Relaxed structures from a DFT study of CH3 adsorbed on Si-terminated CoSi2(111) precovered with 3.4 acac per nm²

They can include metastable forms and reference structures, such as a clean host or a free molecule. Learned potentials proposed many of the starting structures, and made any amorphous part.

A slab (C25Co48H35O10Si96), relaxed in rev-vdW-DF2 with the first 72 atoms held:
214
Lattice="13.1029 0 0 -6.5515 11.3475 0 0 0 30" pbc="T T F"
Si 4.368 0 6
Si 10.919 0 6
Si 1.092 1.891 6
Si 7.643 1.891 6
Si -2.184 3.783 6
Si 4.368 3.783 6
Si 1.092 5.674 6
Si 7.643 5.674 6
Si -2.184 7.565 6
Si 4.368 7.565 6
Si -5.46 9.456 6
Si 1.092 9.456 6
Co 2.184 0 6.772
Co 8.735 0 6.772
Co -1.092 1.891 6.772
Co 5.46 1.891 6.772
Co 2.184 3.783 6.772
Co 8.735 3.783 6.772
Co -1.092 5.674 6.772
Co 5.459 5.674 6.772
Co -4.368 7.565 6.772
Co 2.184 7.565 6.772
Co -1.092 9.456 6.772
Co 5.459 9.456 6.772
Si 0 0 7.544
Si 6.551 0 7.544
Si 3.276 1.891 7.544
Si 9.827 1.891 7.544
Si 0 3.783 7.544
Si 6.551 3.783 7.544
Si -3.276 5.674 7.544
Si 3.276 5.674 7.544
Si 0 7.565 7.544
Si 6.551 7.565 7.544
Si -3.276 9.456 7.544
Si 3.276 9.456 7.544
Si 2.184 0 9.088
Si 8.735 0 9.088
Si -1.092 1.891 9.088
Si 5.46 1.891 9.088
Si 2.184 3.783 9.088
Si 8.735 3.783 9.088
Si -1.092 5.674 9.088
Si 5.459 5.674 9.088
Si -4.368 7.565 9.088
Si 2.184 7.565 9.088
Si -1.092 9.456 9.088
Si 5.459 9.456 9.088
Co 0 0 9.861
Co 6.551 0 9.861
Co 3.276 1.891 9.861
Co 9.827 1.891 9.861
Co 0 3.783 9.861
Co 6.551 3.783 9.861
Co -3.276 5.674 9.861
Co 3.276 5.674 9.861
Co 0 7.565 9.861
Co 6.551 7.565 9.861
Co -3.276 9.456 9.861
Co 3.276 9.456 9.861
Si 4.368 0 10.633
Si 10.919 0 10.633
Si 1.092 1.891 10.633
Si 7.643 1.891 10.633
Si -2.184 3.783 10.633
Si 4.368 3.783 10.633
Si 1.092 5.674 10.633
Si 7.643 5.674 10.633
Si -2.184 7.565 10.633
Si 4.368 7.565 10.633
Si -5.46 9.456 10.633
Si 1.092 9.456 10.633
Si 3.272 1.884 12.131
Si 9.841 1.872 12.135
Si 0.009 3.768 12.141
Si 6.564 3.775 12.13
Si -3.26 5.654 12.139
Si 3.281 5.662 12.14
Si 0.011 7.548 12.145
Si 6.562 7.547 12.141
Si -3.269 9.431 12.132
Si 3.287 9.431 12.139
Si 0.014 11.324 12.131
Si 6.553 11.329 12.136
Co 1.102 1.871 13.026
Co 7.666 1.864 13.007
Co 4.372 3.764 13.01
Co 10.936 3.75 13.03
Co 7.67 5.649 13.028
Co 1.104 5.657 13.023
Co -2.164 7.536 13.011
Co 4.389 7.538 13.035
Co 1.106 9.428 13.01
Co 7.657 9.426 13.023
Co -2.171 11.312 12.983
Co 4.38 11.311 13.02
Si 5.47 1.876 13.469
Si 12.01 1.873 13.543
Si 8.747 3.772 13.535
Si 5.477 5.665 13.532
Si -4.351 7.564 13.545
Si -1.091 9.453 13.539
Si -4.364 11.331 13.503
Si 2.188 11.339 13.535
Si 2.182 3.787 13.556
Si -1.086 5.659 13.552
Si 2.199 7.561 13.556
Si 5.465 9.447 13.556
Si 3.968 0.685 15.185
Si 0.659 2.599 15.237
Si 7.223 2.595 15.215
Si 3.968 4.505 15.231
Si -2.559 8.244 15.247
Si 0.69 10.144 15.229
Si 10.498 0.666 15.254
Si 10.522 4.452 15.266
Si 0.704 6.356 15.251
Si 7.285 6.385 15.257
Si 3.976 8.247 15.29
Si 7.242 10.132 15.258
Co 5.015 2.603 15.528
Co 1.768 0.727 15.597
Co 8.296 0.721 15.653
Co 11.578 2.562 15.667
Co 1.773 4.488 15.715
Co 8.32 4.492 15.655
Co -1.481 6.363 15.689
Co 5.099 6.378 15.653
Co -4.727 8.288 15.683
Co 1.778 8.264 15.694
Co 5.042 10.145 15.688
Co -1.494 10.172 15.681
Si 2.882 2.575 16.432
Si -0.348 0.666 16.536
Si 6.118 0.754 16.53
Si 6.143 4.451 16.499
Si -0.401 8.261 16.509
Si -3.675 10.259 16.536
Si 9.35 2.615 16.581
Si -0.456 4.441 16.571
Si 9.448 6.305 16.569
Si 2.936 6.392 16.552
Si 6.213 8.222 16.569
Si 2.774 10.203 16.582
H 10.76 1.009 17.756
H -4.227 8.318 17.914
H 4.763 9.693 17.885
O 5.912 3.817 18.127
H 0.835 6.236 18.089
O 5.983 0.975 18.231
O -0.109 0.372 18.309
O -3.342 6.152 18.337
O 3.3 6.348 18.331
O -3.642 10.601 18.308
O 9.199 2.716 18.37
O -0.643 4.229 18.377
O 6.417 8.022 18.356
O 2.455 10.09 18.36
C 10.91 1.222 18.815
C 1.189 5.571 18.883
C -3.675 8.373 18.876
C 4.539 9.251 18.877
C 12.129 0.698 19.247
C 0.315 4.536 19.218
C 2.548 5.647 19.155
C -3.105 7.161 19.173
C 3.219 9.42 19.216
C 10.018 2.175 19.26
C 6.485 3.725 19.292
H 8.221 4.904 19.315
C 5.577 8.43 19.291
C -3.532 9.706 19.262
H 6.74 5.838 19.445
C 6.257 1.232 19.474
H 3.459 3.835 19.805
C 7.221 4.914 19.789
H -1.093 6.824 19.763
C 6.441 2.515 20.001
H -0.716 10.556 20.049
H 0.983 11.01 20.038
H 1.563 8.37 20.055
H 1.168 2.865 20.23
C 3.307 4.867 20.178
C -2.093 6.873 20.231
C 6.529 0.021 20.311
H 4.304 5.306 20.3
C 0.424 3.66 20.419
C 2.511 8.824 20.388
C 12.577 0.386 20.636
C 9.926 2.762 20.628
H -0.542 3.178 20.599
H 10.122 3.846 20.577
C -3.397 10.258 20.644
H -2.963 11.266 20.613
H -2.283 5.89 20.688
C 5.874 7.981 20.686
H 6.294 10.666 20.667
H 6.965 7.939 20.84
H 0.381 0.949 20.906
H 7.348 4.912 20.881
H 5.486 6.965 20.872
H 3.127 8.059 20.877
H 6.743 2.556 21.049
H 8.904 2.637 21.015
H -2.079 7.64 21.014
H 2.264 9.598 21.134
H -4.398 10.332 21.104
H 2.801 4.814 21.15
H 10.627 2.297 21.329
H 0.736 4.215 21.314
H -2.79 9.608 21.29
H 6.491 0.229 21.389
H 11.792 0.568 21.379
H 5.419 8.655 21.424
